Ge_In-H complex near the amorphous Al2O3/bixbyite In2O3(001) interface, 3.7 Å into the bixbyite In2O3 from interface 1
functional: HSE
remark: one site in one model; not checked against measurements
binding energy (positive if bound) relative to interstitial H 7.3 Å into the bixbyite In2O3 (Fermi level at the VBM of bixbyite In2O3): -0.32 eV
binding energy (positive if bound) relative to interstitial H 7.3 Å into the bixbyite In2O3 (Fermi level at mid-gap of bixbyite In2O3): -0.32 eV
binding energy (positive if bound) relative to interstitial H 7.3 Å into the bixbyite In2O3 (Fermi level at the CBM of bixbyite In2O3): -0.32 eV